PBEsol run on B2 CdLa finished: bulk modulus = 50 GPa
BEEF-vdW run on H6 Mn1 Na1 Pb1 [F-43m] finished: bulk modulus = 33 GPa
LDA run on Al3 S4 [P-43m] finished: bulk modulus = 54 GPa
PBEsol run on Sc3 Sn1 [Pm-3m], lattice fixed to that of Ti3Sn finished: bulk modulus = 154 GPa